Simulation summary

compound; space group; case; theory; net moment [μB/atom]
Sc₃Ti₃FeBiSb; #174; -; MS0; 0.33
TaV₂WTe₈; #44; -; r²SCAN+rVV10; 0.17
Ti₃Pd₂PtIn₃; #189; -; r2SCAN; 0.25
MnSi₂; -; (001)-oriented slab, t ≈ 15 Å, outermost Si atoms replaced with Ge; HSE06; 0.56
RhPt₄; -; (110)-oriented slab, film thickness ~9 Å, {210}-oriented with respect to the parent cubic axes, Ni in place of the outermost Pt; PBEsol+SOC; 0.17
Sc₂Mn₃Ge; #194; (10-10)-oriented surface, t_film = 12.7 Å; r2SCAN; 1.02
LaCrS3; Pnma; -; PBEsol+SOC; 0.60
Cr₄ZnC₂P; #187; (11-20)-oriented surface, t_film = 5.7 Å; HISS; 1.17
Hf₃VSe₆Te₂; #6; -; r²SCAN+D3(BJ); 0.11
Mn₂Zr₃S₈; #12; -; HSE06; 0.77
AgCuF₆; #148; (11-20)-oriented surface, t_film = 13.1 Å; PBEsol; 0.01
Co₂TeO₃Cl₂; #11; -; r²SCAN+rVV10; 0.75
LaMn₃Rh₃P₄; #187; -; PBEsol; 0.22
BaRuPtO₆; #149; (11-20)-oriented surface, t_film = 10.5 Å; PBEsol; 0.11
HoVO₄; #141; (110)-oriented surface, t_film = 7.5 Å; PBEsol; 0.67
CuHgO₂; #12; (010)-oriented surface, t_film = 9.0 Å; PBEsol; 0.08